| Crystal | Symmetry | System | Method | Result |
|---|---|---|---|---|
| spinel Cd2SiO4 | - | - | r2SCAN+rVV10, averaged at 300 K | direction-averaged hole mass 1.63 m_0 |
| ordered WTe1.5Se0.5 | P-6m2 | - | HSE | calculated energy gap 0.57 eV |
| TiGe2O6 | P321 | - | HSE | calculated energy gap 4.23 eV |
| RuSbS | Pbca | - | DD-RSH-CAM with spin-orbit coupling | calculated energy gap 1.31 eV |
| Zr6C2N | C2/m | - | r²SCAN | shear modulus 41 GPa; E-modulus 112 GPa |
| Al7RuSi16O42(O2)3 | P1 | - | r2SCAN+rVV10 | bulk modulus 55 GPa |
| Y2TaGeC2 | P63/mmc | - | r²SCAN | density ρ 7.66 g/cm^3; energy above the convex hull of competing phases 102 meV atom⁻¹; E_coh per atom 6.55 eV/atom; density of states at the Fermi level 0.21 per eV per atom |
| LiPd2Al | Fm-3m | (111) face | r²SCAN | surface energy 1.33 J/m² |
| La2OsSe | R-3m | - | r²SCAN | volume per atom 27.9 Å³/atom |
| CaTi2O5 | Pnma | - | HSE | ΔH_f -3.23 eV/atom |
| Ba5Sc6O14 | Cmc21 | - | r²SCAN | ΔH_f -3.36 eV/atom |
| Mn2Ti3SnO12 | P-421m | - | r2SCAN+U | volume per atom 10.3 Å³/atom |